Simulation summary

| Formula | Theory | Remark | Electronic energy of reaction [eV] | ΔrG at 200 °C, pi = 1 bar for every gas [eV] | ΔrG at 300 °C, pi = 1 bar for every gas [eV] | ΔrG at 400 °C, pi = 1 bar for every gas [eV] |
|---|---|---|---|---|---|---|
| reaction NiCp2(g) + 2 SiH4(g) → NiSi2(s) + 1/2 CpH(g) + 15/4 C2H4(g) | rev-vdW-DF2 | this method missed its lab check, putting depositions too far uphill | -2.52 | -3.09 | -3.31 | -3.51 |